Formula  Space group  System  Method  Remark  Result
magnesium boron nitride (Mg3BN3)  P4/mmm  holes  r2SCAN+SOC  The undoped crystal's own electrons and holes change the coefficient by 10 μV/K or more up to 10¹⁸ per cm³ at 600 K and up to 10¹⁹ at 900 K, and the second set's often at heavier doping and lower temperature too. Those values, of which some even have their sign reversed, hang on the gap, and on giving electrons and holes the same relaxation time. r2SCAN usually makes a gap too narrow. HSE06 gives these bands a gap of 1.26 eV  peak relaxation-time-normalized power factor at 300 K 46 ×10¹⁰ W/(m K² s); peak relaxation-time-normalized power factor at 600 K 99 ×10¹⁰ W/(m K² s); peak relaxation-time-normalized power factor at 900 K 130 ×10¹⁰ W/(m K² s)
C9H6O7Sr  P-1  holes  HSE06+SOC  -  peak relaxation-time-normalized power factor at 300 K 9.1 ×10¹⁰ W/(m K² s); peak relaxation-time-normalized power factor at 600 K 11 ×10¹⁰ W/(m K² s); peak relaxation-time-normalized power factor at 900 K 10 ×10¹⁰ W/(m K² s)
SnGa2Se4  Cccm  holes  r2SCAN+SOC  -  max. power factor/τ (Seebeck magnitude ≥ 100 μV/K, T = 300 K) 6.8 ×10¹⁰ W/(m K² s)
CaMg3O4  Pmmm  electrons  r2SCAN+SOC  -  peak relaxation-time-normalized power factor at 300 K 2.5 ×10¹⁰ W/(m K² s); peak relaxation-time-normalized power factor at 600 K 6.9 ×10¹⁰ W/(m K² s); peak relaxation-time-normalized power factor at 900 K 12 ×10¹⁰ W/(m K² s)
In2Cu2SeS3  C2  electrons  r2SCAN+SOC  The undoped crystal's own electrons and holes change the coefficient by 10 μV/K or more up to 10¹⁸ per cm³ at 600 K and up to 10¹⁹ at 900 K, and the second set's often at heavier doping and lower temperature too. Those values hang on the gap, and on giving electrons and holes the same relaxation time. r2SCAN usually makes a gap too narrow. HSE06 gives these bands a gap of 1.09 eV  max. power factor/τ (Seebeck magnitude ≥ 100 μV/K, T = 900 K) 5.4 ×10¹⁰ W/(m K² s)
Sc2Ba2O5  Pbam  electrons  HSE06+SOC  -  max. power factor/τ (Seebeck magnitude ≥ 100 μV/K, T = 300 K) 5.4 ×10¹⁰ W/(m K² s)
Ba3Mo2O9  R-3c  electrons  r2SCAN+SOC  The electrons are so heavy that they may hop rather than move in bands, which the calculation assumes  peak relaxation-time-normalized power factor at 300 K 8.2 ×10¹⁰ W/(m K² s); peak relaxation-time-normalized power factor at 600 K 7.7 ×10¹⁰ W/(m K² s); peak relaxation-time-normalized power factor at 900 K 7.9 ×10¹⁰ W/(m K² s)
tristrontium tungstate (Sr3WO6)  C2/m  holes  HSE06+SOC  -  peak relaxation-time-normalized power factor at 300 K 15 ×10¹⁰ W/(m K² s); peak relaxation-time-normalized power factor at 600 K 26 ×10¹⁰ W/(m K² s); peak relaxation-time-normalized power factor at 900 K 29 ×10¹⁰ W/(m K² s)
KReO4  I41/a  holes  HSE06+SOC  The holes are so heavy that they may hop rather than move in bands, which the calculation assumes  peak relaxation-time-normalized power factor at 300 K 12 ×10¹⁰ W/(m K² s); peak relaxation-time-normalized power factor at 600 K 15 ×10¹⁰ W/(m K² s); peak relaxation-time-normalized power factor at 900 K 15 ×10¹⁰ W/(m K² s)
SrPS4  P-1  holes  r2SCAN+SOC  -  peak relaxation-time-normalized power factor at 300 K 5.0 ×10¹⁰ W/(m K² s); peak relaxation-time-normalized power factor at 600 K 12 ×10¹⁰ W/(m K² s); peak relaxation-time-normalized power factor at 900 K 17 ×10¹⁰ W/(m K² s)
MgCu2GeSe4  I-42m  holes  r2SCAN+SOC  The undoped crystal's own electrons and holes change the coefficient by 10 μV/K or more up to 10¹⁸ per cm³ at 600 K and up to 10¹⁹ at 900 K, and the second set's often at heavier doping and lower temperature too. Those values, of which some even have their sign reversed, hang on the gap, and on giving electrons and holes the same relaxation time. r2SCAN usually makes a gap too narrow. HSE06 gives these bands a gap of 1.15 eV  peak relaxation-time-normalized power factor at 300 K 14 ×10¹⁰ W/(m K² s); peak relaxation-time-normalized power factor at 600 K 45 ×10¹⁰ W/(m K² s); peak relaxation-time-normalized power factor at 900 K 73 ×10¹⁰ W/(m K² s)
Mg2Ba2Sb3  C2/m  holes  r2SCAN+SOC  The undoped crystal's own electrons and holes change the coefficient by 10 μV/K or more up to 10¹⁸ per cm³ at 600 K and up to 10¹⁹ at 900 K, and the second set's often at heavier doping and lower temperature too. Those values hang on the gap, and on giving electrons and holes the same relaxation time. r2SCAN usually makes a gap too narrow. HSE06 gives these bands a gap of 0.68 eV  peak relaxation-time-normalized power factor at 300 K 6.8 ×10¹⁰ W/(m K² s); peak relaxation-time-normalized power factor at 600 K 12 ×10¹⁰ W/(m K² s); peak relaxation-time-normalized power factor at 900 K 15 ×10¹⁰ W/(m K² s)
ordered ZnTe0.5Se0.5  R3m  electrons  HSE06+SOC  -  peak relaxation-time-normalized power factor at 300 K 1.5 ×10¹⁰ W/(m K² s); peak relaxation-time-normalized power factor at 600 K 4.1 ×10¹⁰ W/(m K² s); peak relaxation-time-normalized power factor at 900 K 7.4 ×10¹⁰ W/(m K² s)
low-temperature trilithium arsenate  -  electrons  r2SCAN+SOC  -  peak relaxation-time-normalized power factor at 300 K 3.2 ×10¹⁰ W/(m K² s); peak relaxation-time-normalized power factor at 600 K 8.7 ×10¹⁰ W/(m K² s); peak relaxation-time-normalized power factor at 900 K 16 ×10¹⁰ W/(m K² s)
Ba5As2O2  Ima2  electrons  HSE06+SOC  -  peak relaxation-time-normalized power factor at 300 K 4.1 ×10¹⁰ W/(m K² s); peak relaxation-time-normalized power factor at 600 K 12 ×10¹⁰ W/(m K² s); peak relaxation-time-normalized power factor at 900 K 20 ×10¹⁰ W/(m K² s)
GaZnAsS  R3m  electrons  HSE06+SOC  -  peak relaxation-time-normalized power factor at 300 K 3.9 ×10¹⁰ W/(m K² s); peak relaxation-time-normalized power factor at 600 K 15 ×10¹⁰ W/(m K² s); peak relaxation-time-normalized power factor at 900 K 36 ×10¹⁰ W/(m K² s)